Calculated properties

OH on the Hf/N-terminated (100) surface of HfN by optB88-vdW//rev-vdW-DF2 (remark: the same calculation in rev-vdW-DF2 missed its lab check; the program warned about an electronic state) → energy of formation from H2O(g) and H2(g) -1.88 eV
the gas-phase reaction BMe2(CH2tBu) → BMe2 + CH2tBu by a collision-limit estimate on CCSD(T)//PBE0-D3(BJ) (remark: not checked against measurements) → common logarithm of an upper bound on the high-pressure-limit rate constant in s⁻¹ at 200 °C -25.1, common logarithm of an upper bound on the high-pressure-limit rate constant in s⁻¹ at 300 °C -17.2, common logarithm of an upper bound on the high-pressure-limit rate constant in s⁻¹ at 400 °C -11.6
AlH(CH3)2 + IrF6 → AlH(CH3)2F + IrF5 reaction with all species adsorbed on Al/Ir-terminated IrAl(110) by RPBE//rev-vdW-DF2 (remark: this method puts whole depositions too far uphill; a bond is so stretched that an adsorbate may be little more than its pieces; the surface itself rearranges) → reaction energy with each species adsorbed separately -3.05 eV
aqueous-phase [Ni(C3H2O4)(OH)(H2O)3]−, octahedral, triplet, ligand bound by 2 carboxyl O; ligand, in any protonation state: malonate by ωB97M-V/SMD//B3LYP-D4 with no outer waters → energy of the highest occupied molecular orbital -9.170 eV, E_LUMO (possibly a diffuse state) 0.699 eV, solvation energy from a continuum solvent model -372.6 kJ/mol, dipole moment about the center of mass 13.49 D
isolated system of one neutral lithium atom and one neutral fluorine atom, lowest-lying electronic state obtained by scalar-relativistic r2SCAN → highest occupied molecular orbital energy at a separation of 1.2 Å -6.99 eV
the aqueous cleavage of the Si-O bond of Si(OSiH3)(OH)2-OH (a cluster model of SiO2) by F⁻, 3 further explicit waters, etchant at 1 mol/L, associative path by PBE0-D3(BJ)/SMD//B3LYP-D4 (remark: this method missed its lab check) → Gibbs free energy of association of the separated reactants into the reactant complex at 25 °C 2.5 kJ/mol, Gibbs energy of activation Δ‡G for TS1 measured from the isolated reactants (formation of the Si-F bond, 25 °C) 51.7 kJ/mol, relative Gibbs energy of the intermediate adduct (25 °C, separated reactants taken as zero) 28.9 kJ/mol, Gibbs free energy of TS2 (Si–O bond cleavage with 2 H transfers) relative to the separated reactants at 25 °C 77.2 kJ/mol, relative free energy of the product complex (PC) at 25 °C, with the sum of the isolated reactants set to zero 19.4 kJ/mol
gas-phase ion-pair formation e⁻ + SnMe3(NH2) → SnMe3⁺ + NH2⁻ + e⁻ by r2SCAN-D4//ωB97X-D3(BJ) (remark: not checked against measurements) → 0 K thermochemical threshold energy 8.94 eV
a 3-atom Ag cluster on bare TaC(100), unreacted with the surface by RPBE (remark: the same calculation in r2SCAN+rVV10 missed its lab check) → energy of the heaped or upright form less the flat-lying form 0.07 eV
a polycrystalline fcc Rh interconnect line with no liner, trench twice as deep as wide, 295 K, diffuse walls, grains as long as the conductor is wide by LAK + a Boltzmann-Landauer line model (remark: not checked against measurements; some of the line model's inputs missed their lab checks; the functionals differ widely on the bulk resistivity) → resistance per unit length for a 8 nm wide trench 1090 Ω/μm, resistance per unit length for a 10 nm wide trench 614 Ω/μm, resistance per unit length for a 15 nm wide trench 225 Ω/μm, resistance per unit length for a 20 nm wide trench 113 Ω/μm, resistance per unit length for a 50 nm wide trench 14.2 Ω/μm
reaction (EtCp)* → cyclo[C(CHCH3)CHCHCHCH]* + H* on Si-terminated NiSi2(111) by RPBE//rev-vdW-DF2 → activation barrier relative to the adsorbed reactant 0.98 eV
bare Mo(110), N atom (bonded to C and N, and to Mo of the surface) of intact adsorbed 1,2,4-triazole, coverage 0.89 per nm² by r2SCAN ΔSCF on r2SCAN+rVV10 geometries (remark: its lab check passed, but had no case like this) → nitrogen 1s electron binding energy below the Fermi level after calibration against a single experimental peak 398.71 eV
amorphous Ta36Si14N50 with one Ta atom replaced by Sn, unweighted average over sites by DFT (r2SCAN) (remark: not checked against measurements; a learned potential made the glass; the glass settled further at some sites; only 1 site gave a value) → site-substitution energy against elemental bulk Sn and Ta 3.13 eV